Simulation summary

Task: estimate the GW (G0W0@PBE) result for KH in Fm-3m.
Answer: computed VBM–CBM gap 6.11 eV

Q: What does PBEsol give for Sc₂InN₃ in Immm?
A: The computed VBM–CBM gap is 1.07 eV.

Task: estimate the SCAN result for ZrTaCN in P4/mmm.
Answer: computed VBM–CBM gap 0.00 eV

Task: estimate the HSE06@PBE result for MgMoN2 in P63/mmc (-2% biaxial strain in the (0001) plane).
Answer: computed VBM–CBM gap 1.62 eV

In experiments on GaN (F-43m), the band gap is 3.3 eV (zincblende, low temperature).
Task: estimate the PBE result for zincblende GaN in F4̄3m.
Answer: computed VBM–CBM gap 1.57 eV

Q: What does LDA give for RuOs₃Si₄ in Im3̄m?
A: The computed VBM–CBM gap is 0.00 eV.

Task: estimate the PBEsol result for Mo₂TaC₂N in P3̄m1 (on the lattice of Hf2TaC2N).
Answer: computed VBM–CBM gap 0.00 eV

Task: estimate the HSE06@PBE result for BaAlGeH in P3m1.
Answer: computed VBM–CBM gap 1.18 eV

Task: estimate the B3LYP result for ordered Sn₀.₅Ge₀.₂₅Si₀.₂₅ in P4̄m2 (+2% uniaxial strain along [001]).
Answer: computed VBM–CBM gap 0.90 eV

As measured, AlP (F-43m) has a band gap of 2.49 eV.
Q: What does HSE06 give for zincblende AlP in F4̄3m?
A: The computed VBM–CBM gap is 2.36 eV.

Q: What does PBEsol give for D022 NbPd₃ (+2.4% shear strain between [001] and [110])?
A: The computed VBM–CBM gap is 0.00 eV.

Measurements on unstrained KTaO3 (perovskite, Pm-3m) find a band gap of 3.5 eV (approximate).
Q: What does HSE06@PBE give for cubic KTaO₃ (+2% biaxial strain in the (001) plane)?
A: The computed VBM–CBM gap is 3.80 eV.

Experiment gives AlSb (F-43m) a band gap of 1.6 eV (sphalerite, 298 K).
Task: estimate the GW (G0W0@PBE) result for AlSb.
Answer: computed VBM–CBM gap 1.64 eV

Task: estimate the GLLB-SC result for KScO2 in R-3m.
Answer: computed VBM–CBM gap 7.03 eV

Task: estimate the MS2 result for AuAl₃ in P6₃/mmc.
Answer: computed VBM–CBM gap 0.00 eV

Task: estimate the HSE06@PBE result for Ca₂PI in R3̄m (at 4 GPa).
Answer: computed VBM–CBM gap 2.12 eV

In the lab, CsCl (Pm-3m) shows a band gap of 8.1 eV.
Q: What does LDA (VWN) give for α-CsCl in Pm3̄m?
A: The computed VBM–CBM gap is 5.03 eV.

Q: What does PBE0@PBE give for BeZnS₂ in P3m1 (+2% uniaxial strain along [0001])?
A: The computed VBM–CBM gap is 4.84 eV.

Task: estimate the LDA result for Cd2TeS in P-4m2.
Answer: computed VBM–CBM gap 0.39 eV

Q: What does B3LYP give for YNiSb in F4̄3m (at 1.5 GPa)?
A: The computed VBM–CBM gap is 0.96 eV.

When GeO2 (rutile, P42/mnm) at ambient pressure is measured, the optical gap is 5.35 eV (direct-allowed transition).
Q: What does GW (G0W0@PBE) give for rutile GeO2 in P42/mnm (at 12 GPa)?
A: The computed VBM–CBM gap is 4.43 eV.

When unstrained LiF (Fm-3m) is measured, the band gap is 13.7 eV (single crystal, direct).
Q: What does PBEsol give for LiF (+1.5% uniaxial strain along [001], other dimensions held)?
A: The computed VBM–CBM gap is 8.89 eV.

Q: What does GW (G0W0@PBE) give for CaSiF₆ in Fm3̄m?
A: The computed VBM–CBM gap is 11.66 eV.

When AuGa2 (Fm-3m) is measured, the band gap is 0 eV (CaF2 type, a metal, no gap).
Task: estimate the PBE+D3 result for AuGa₂ in Fm3̄m.
Answer: computed VBM–CBM gap 0.00 eV